DFT results

r²SCAN+rVV10 gives Y₈NTe₄Se₃ (space group R-3m) an interband ε2 at 3 eV of 4.9 and an interband ε2 at 5 eV of 8.2.
r2SCAN predicts that Pd₂SnBi (space group Pbcm) has an interband ε2 at 0.5 eV of 116, an interband ε2 at 0.75 eV of 78, an interband ε2 at 1 eV of 49, an interband ε2 at 1.25 eV of 34, an interband ε2 at 1.5 eV of 24 and an interband ε2 at 2 eV of 12.
r2SCAN predicts that LaAu₂InSn (space group P4/nmm) has an interband ε2 at 3 eV of 13 and an interband ε2 at 5 eV of 6.4.
r²SCAN+rVV10 predicts that ZnTe (space group Cmcm) has an interband ε2 at 3 eV of 14 and an interband ε2 at 5 eV of 10.